First-principles data

We ran LAK on r2SCAN geometries on an In atom (bonded to 5 O; 3.61 Å from the defect) at an O vacancy (charge 0; the missing O was bonded to 1 In and 2 Ga; nearest metals In at 1.8 Å, Ga at 1.8 Å, Ga at 2.7 Å, Ga at 3.0 Å and In at 3.6 Å) in indium gallium oxide (amorphous, 2 In per 1 Ga) (remark: such values missed their lab check, which had only other elements; a learned potential made the glass; the structure isn't a minimum in HSE06; it may ionize in a larger cell) and found that its ¹¹⁵In C_Q is -321 MHz.
We ran LAK on r2SCAN geometries on an In atom (bonded to 5 O; 2.42 Å from the defect) at an O vacancy (charge +2; the missing O was bonded to 3 In and 1 Zn; nearest metals Zn at 1.3 Å, In at 2.3 Å, In at 2.4 Å, In at 2.9 Å and Zn at 3.2 Å) in indium zinc oxide (amorphous, 5 In per 1 Zn) (remark: such values missed their lab check, which had only other elements; a learned potential made the glass; includes a lasting rearrangement of the glass) and found that its ¹¹⁵In C_Q is -323 MHz.
When an In atom (bonded to 6 O at 2.12 to 2.26 Å) in indium zinc oxide (amorphous, 2 In per 1 Zn) (defect-free, quenched sample 4) is calculated with r2SCAN with semicore states (remark: such values missed their lab check, which had only other elements; a learned potential made the glass), the ¹¹⁵In C_Q is 126 MHz.